{"compound": "α-Al2O3", "space_group": "R-3c", "system": "In on Al's site, charge +1, spin 1/2, about C1 symmetry, nucleus: Al with 6 O at 1.85 to 1.97 Å, 3.33 Å from the atom with the most spin", "method": "PBEsol on HSE06 geometries", "remark": "the sign means little, as η is near 1", "²⁷Al CQ [MHz]": -1.92}
{"compound": "wurtzite AlN", "space_group": "P63mc", "system": "vacancy of N, charge -2, spin 1/2, about Cs symmetry, nucleus: Al with 3 N at 1.95 to 1.96 Å, 2.69 Å from the atom with the most spin, mean of 2 alike", "method": "PBEsol on HSE06 geometries", "remark": "the sign means little, as η is near 1", "²⁷Al CQ [MHz]": -5.84}